Simulation summary

* a-InGaZnO4, Ga atom (with a share of the trapped electrons; neighbours O at 1.84, 1.87, 1.90 and 1.91 Å; nearest metal In at 3.07 Å; 2.26 Å from the defect) at an O vacancy (charge 0; the missing O was bonded to 1 In, 1 Ga and 1 Zn; nearest metals In at 1.8 Å, Zn at 1.9 Å, Ga at 2.3 Å, In at 2.9 Å and In at 3.5 Å): LAK on r2SCAN geometries (remark: such values missed their lab check; a learned potential made the glass) quadrupole coupling C_Q of ⁷¹Ga 32.5 MHz, field-gradient asymmetry η 0.54